First-principles data

Within PBEsol, a neutral vacancy on the Ag sublattice in tetragonal AgIn2Mg9 in P4/mmm (48-site supercell) is found to have a DOS near EF (about ±0.4 eV) of 0.416 states/eV per atom.

Within optB88-vdW, rutile ruthenium dioxide is found to have a DOS near EF (about ±0.4 eV) of 0.712 states/eV per atom.

Neutral Ni on the Co site (site 2 of 2) in tetragonal Co2NiW in I-4m2 (36-site supercell) was studied in PBEsol, where its DOS near EF (about ±0.4 eV) equals 1.056 states/eV per atom, its spin polarization near EF equals -24.51 %, its M_tot per cell equals 7.9 μB and its maximum spin magnetic moment on a single atom equals 0.603 μB.

Within HSEsol, rhombohedral InLa3Ru in R3c is found to have a DOS near EF (about ±0.4 eV) of 0.575 states/eV per atom.

A neutral vacancy on the Zn sublattice (site 3 of 3) in tetragonal Ba2PdPt3Zn4 in P-4m2 (30-site supercell) was studied in r2SCAN+D3(BJ)-ATM, where its DOS near EF (about ±0.4 eV) equals 0.282 states/eV per atom.

Within LDA, a substitutional La impurity at the Y site in tetragonal yttrium dicarbide (1 out of 8) is found to have a DOS near EF (about ±0.4 eV) of 0.279 states/eV per atom.

Mo substituting for Nb (site 2 of 2) in Ti2Si3Nb2C7 in Cm (1 in 6) was studied in r2SCAN+SOC, where its DOS near EF (about ±0.4 eV) equals 0.296 states/eV per atom.

monoclinic Co6NiTi5 in C2/m was studied in PBEsol, where its DOS near EF (about ±0.4 eV) equals 0.805 states/eV per atom.

A substitutional Cl impurity at the Te site (next to 2 V and 1 Zr) in a sheet of S4Te2VZr2 (1 out of 6) was studied in PBEsol, where its DOS near EF (about ±0.4 eV) equals 0.387 states/eV per atom, its spin polarization near EF equals 55.69 %, its M_tot per cell equals 4.653 μB and its maximum spin magnetic moment on a single atom equals 1.338 μB.

Within HSE03, Pb substituting for Cu (6-fold site) in BaCu4P2 in R-3m (1 in 16) is found to have a DOS near EF (about ±0.4 eV) of 0.152 states/eV per atom.

Within HSE06, the neutral W self-interstitial in trigonal C2NbTa2W in P3m1 (24-site supercell) is found to have a DOS near EF (about ±0.4 eV) of 0.334 states/eV per atom.

Within r2SCAN, a neutral vacancy on the Ta sublattice (next to 4 Nb and 4 Ta) in tetragonal ordered Ta0.75Nb0.25 in P4/mmm (32-site supercell) (remark: doubtful) is found to have a DOS near EF (about ±0.4 eV) of 1.153 states/eV per atom.

A neutral vacancy on the In sublattice (site 2 of 4) in monoclinic In5Te8Zn in C2 (28-site supercell) was studied in LDA, where its DOS near EF (about ±0.4 eV) equals 0.288 states/eV per atom.

rhombohedral AlBa2Mg3 in R-3m was studied in SCAN, where its DOS near EF (about ±0.4 eV) equals 0.772 states/eV per atom.

Within r2SCAN, monoclinic AgAu4Sn in C2/m is found to have a DOS near EF (about ±0.4 eV) of 0.260 states/eV per atom and an Ag5Sn–Au5Sn mixing energy (C2/m endmembers as reference) of -37.52 meV atom⁻¹.

Within HSEsol, a neutral vacancy on the Zr sublattice (site 4 of 4) in orthorhombic ordered Zr0.625Ti0.375N in Cmm2 (32-site supercell) is found to have a DOS near EF (about ±0.4 eV) of 0.271 states/eV per atom.

A substitutional Bi impurity at the Ti site in monoclinic Au4Ti in C2/m (1 out of 6) was studied in LDA, where its DOS near EF (about ±0.4 eV) equals 0.580 states/eV per atom.

A substitutional C impurity at the N site (next to 6 Ti) in trigonal NScSnTi in P-3m1 (1 out of 8) was studied in PBEsol, where its DOS near EF (about ±0.4 eV) equals 0.483 states/eV per atom.

LaZrNi4Ga2 in P-6m2 was studied in HSE06, where its DOS near EF (about ±0.4 eV) equals 0.523 states/eV per atom.

tetragonal AgO (silver(II) oxide) in P42/mmc was studied in HSE06, where its DOS near EF (about ±0.4 eV) equals 0.331 states/eV per atom, its G_VRH equals 7.97 GPa, its Hill-averaged Young's modulus equals 23.37 GPa, its elastic modulus C11 equals 116.7 GPa, its elastic modulus C12 equals 108.6 GPa and its elastic modulus C13 equals 106.7 GPa.

A substitutional Lu impurity at the Pu site in rock-salt plutonium monotelluride (1 out of 16) was studied in PBEsol, where its DOS near EF (about ±0.4 eV) equals 3.233 states/eV per atom, its spin polarization near EF equals 92.03 %, its M_tot per cell equals 87.67 μB and its maximum spin magnetic moment on a single atom equals 5.259 μB.

orthorhombic AuGa6Ru5 in Immm was studied in LDA (VWN), where its DOS near EF (about ±0.4 eV) equals 0.513 states/eV per atom.

LaCoZn in P31m was studied in AM05, where its DOS near EF (about ±0.4 eV) equals 0.821 states/eV per atom.

A neutral vacancy on the Ta sublattice (next to 5 Si, 6 Ta and 4 V) in orthorhombic Si6Ta5V5 in Amm2 (32-site supercell) was studied in r2SCAN+rVV10+SOC, where its DOS near EF (about ±0.4 eV) equals 0.593 states/eV per atom.